First-principles data

the Ru adatom on Ru/Si-terminated CsCl-type RuSi(110), ideal cut; r²SCAN (remark: not checked against measurements; its lowest form is Ru on Si's site plus Si adatom; uses lower magnetic states in which it wasn't relaxed); Vineyard pre-exponential factor of the jump rate along [001]: 2.1 THz; ν_imag at the saddle point (magnitude), along [001]: 2.9 THz
V_Si on Si-terminated C49-TiSi2(010), ideal cut, lowest-energy termination; r²SCAN (remark: not checked against measurements; this ideal face wouldn't be stable in equilibrium); Vineyard pre-exponential factor of the jump rate along [100]: 41 THz; ν_imag at the saddle point (magnitude), along [100]: 3.6 THz
the Si vacancy on Pd/Si-terminated Fe2P-type Pd2Si(0001), ideal cut, lowest-energy termination; r²SCAN (remark: not checked against measurements; the vibrations may not be converged with the k-points; the crystal distorts easily, so it may depend on the cell; may be far off, as the crystal is nearly unstable); attempt frequency (Vineyard): 36 THz
the Si vacancy on Rh/Si-terminated B20 RhSi(100), ideal cut, lowest-energy termination; r²SCAN (remark: not checked against measurements); Vineyard attempt frequency (along the faster of two perpendicular surface axes): 26 THz; magnitude of the saddle's imaginary frequency (along the faster of two perpendicular surface axes): 2.7 THz
Al vacancy on the Al-terminated (101) surface of D0_22 Al3V, ideal cut, lowest-energy termination; r²SCAN (remark: not checked against measurements; a lower form of the defect may exist; uses lower magnetic states in which it wasn't relaxed; this ideal face wouldn't be stable in equilibrium); Vineyard pre-exponential factor of the jump rate along [010]: 2.2 THz; ν_imag at the saddle point (magnitude), along [010]: 1.3 THz
Co vacancy on Si-terminated fluorite CoSi2(311), ideal cut, lowest-energy termination; r²SCAN (remark: not checked against measurements; the vibrations may not be converged with the k-points; a lower path may exist; a lower form of the defect may exist; may depend on the cell's size; this ideal face wouldn't be stable in equilibrium); Vineyard pre-exponential factor of the jump rate along [0-11]: 6.3 THz
self-adatom on bcc Mo(111), ideal cut; r²SCAN (remark: not checked against measurements; this ideal face wouldn't be stable in equilibrium); attempt frequency (Vineyard): 52 THz; TS imaginary frequency (magnitude): 2.2 THz
the Al vacancy on Al/Cu-terminated C2/m CuAl(20-1), top atoms shifted to the lowest form found in the cut's own cell, cell with β = 125°; r²SCAN (remark: not checked against measurements; its lowest form is Cu vacancy plus Cu on Al's site; this form of the face wouldn't be stable in equilibrium); harmonic TST attempt frequency for the hop across [0-10]: 160 THz; magnitude of the imaginary mode frequency at the saddle point for the hop across [0-10]: 1.6 THz
Al vacancy on Al/Y-terminated D019 Al3Y(10-10), ideal cut, lowest-energy termination; r²SCAN (remark: not checked against measurements; a lower path may exist; an unusually large prefactor, for which the harmonic approximation is untested); harmonic TST attempt frequency for the hop across [001]: 2100 THz
Ni_ad on Ni/Si-terminated NiSi(010) (MnP type), ideal cut; r²SCAN (remark: not checked against measurements; its lowest form is Si vacancy plus Si on Ni's site plus 2 × Ni adatom; this ideal face wouldn't be stable in equilibrium); harmonic TST attempt frequency for the hop across [100]: 0.50 THz; magnitude of the imaginary mode frequency at the saddle point for the hop across [100]: 2.9 THz
isolated Nb adatom on C40-type NbSi2(10-10) with Si termination, top atoms shifted to the lowest form found in the cut's own cell; r²SCAN (remark: not checked against measurements; its lowest form is Nb on Si's site plus Si adatom; a lower path may exist; may not be converged with the cell's size; uses lower magnetic states in which it wasn't relaxed); Vineyard pre-exponential factor of the jump rate along [010]: 62 THz; ν_imag at the saddle point (magnitude), along [010]: 3.1 THz
the Nb adatom on Al-terminated D022 Al3Nb(001), ideal cut, lowest-energy termination; r²SCAN (remark: not checked against measurements; its lowest form is Nb on Al's site plus Al adatom; uses lower magnetic states in which it wasn't relaxed; this ideal face wouldn't be stable in equilibrium); attempt frequency (Vineyard): 2.0 THz; TS imaginary frequency (magnitude): 1.9 THz
Al adatom on Au-terminated fluorite AuAl2(100), ideal cut, lowest-energy termination; r²SCAN (remark: not checked against measurements; its lowest form is 2 × Al vacancy plus 3 × Al adatom; may not be converged with the cell's size; this ideal face wouldn't be stable in equilibrium); attempt frequency (Vineyard): 2.0 THz; TS imaginary frequency (magnitude): 2.7 THz
Ta monovacancy on the mixed Si–Ta termination of C40-phase TaSi2(11-20), ideal cut, lowest-energy termination; r²SCAN (remark: not checked against measurements; a lower path may exist; a lower form of the defect may exist; this ideal face wouldn't be stable in equilibrium); Vineyard pre-exponential factor of the jump rate along [001]: 1400 THz; ν_imag at the saddle point (magnitude), along [001]: 2.0 THz